Calculated properties

Crystal, Case, Theory, Remark, Result
polar orthorhombic ZrO2 (space group Pca2₁), "lattice-matched to the polar phase's (101) plane under -2% biaxial strain, in its own preferred orientation by energy", r²SCAN+rVV10, -, effective coordination number of Zr 6.8; mean bond length of Zr 2.133 Å; effective coordination number of O 3.4; mean bond length of O 2.131 Å
8-formula-unit BaZrO3 perovskite supercell with 1 Ga substituted for Zr and 1 F for O, "most stable configuration found, fully relaxed cell, P4 symmetry", r²SCAN+rVV10, not checked against measurements, effective coordination number of Zr 6; largest displacement of Zr from its ideal site 0.14 Å; mean bond length of Ga 2.023 Å; shortest bond of Ga 1.937 Å; effective coordination number of Ga 5.7; largest displacement of Ga from its ideal site 0.13 Å